First-principles data

Q: What does r2SCAN+rVV10, averaged at 300 K give for tetragonal CrSI [#131]?
A: The mean hole mass is 1.15 mₑ.

Q: What does r2SCAN, averaged at 300 K give for orthorhombic AgFeSe₂ [#33]?
A: The mean hole mass is 0.63 mₑ.

Q: What does r2SCAN, averaged at 300 K give for MgBr2 [P-3m1]?
A: The mean hole mass is 1.24 mₑ.

Q: What does r2SCAN+rVV10, averaged at 300 K give for monoclinic NaTlSb₂S₄ [#5]?
A: The mean hole mass is 0.39 mₑ.